Simulation summary

When ScPS4 in No. 2 is calculated with r²SCAN+rVV10, the electrons' least distance to the next band, among the states near their edge is 0.52 eV, the electron mass in the lightest direction is 0.81 mₑ, the electron mass in the heaviest direction is 5.08 mₑ, the distance from the electrons' edge to the other spin's is 0.00 eV, the electrons' distance to the next band at their edge is 0.70 eV and the holes' least distance to the next band, among the states near their edge is 0.01 eV.
We ran the study of a defect (r²SCAN, against HSE06's band edges) on an interstitial Co atom in zinc blende InP and found that its defect's formation energy in mid-gap, under the growth that favours it is 1.85 eV and its interstitial's formation energy in mid-gap, from its element is 1.55 eV.
We ran HSE06, as a correction to r²SCAN+rVV10 on InNaTe2(100) surface in No. 140 and found that its ionisation energy by HSE06 is 5.70 eV and its electron affinity by HSE06 at the most stable face is 4.41 eV.
When AgCd2AlS4 in I-42m is calculated with r²SCAN+rVV10, the shear modulus is 18 GPa and the Young's modulus is 49 GPa.